Calculated properties

compound & case & method & result \\
\hline
SnF2(OH)2²⁻ (aq) & seesaw, singlet & ωB97M-V/SMD//B3LYP-D4 with no outer waters & lowest Wiberg bond order from Sn to F 0.29; highest Wiberg bond order from Sn to F 0.33; Wiberg bond order from Sn to hydroxide 0.54 \\
aqueous [SnF2(OH)2(H2O)2] & octahedral, singlet & ωB97M-V/SMD//B3LYP-D4 with no outer waters & lowest Wiberg bond order from Sn to F 0.48; highest Wiberg bond order from Sn to F 0.49; lowest Wiberg bond order from Sn to hydroxide 0.62; highest Wiberg bond order from Sn to hydroxide 0.64; lowest Wiberg bond order from Sn to water 0.29; highest Wiberg bond order from Sn to water 0.30 \\